DFT results

r2SCAN predicts that 4H-ZnS (P63mc) has a linear pressure coefficient of E_g of 58.9 meV/GPa, a calculated dE_g/d ln V of -4.62 eV, a calculated V(∂E_g^dir/∂V) of -4.62 eV and a modulus of hydrostatic compression of 78.4 GPa. As measured, ZnS (phase not stated) has a pressure slope of the gap of 67 meV/GPa and a bulk modulus of 80.41 GPa (273 K).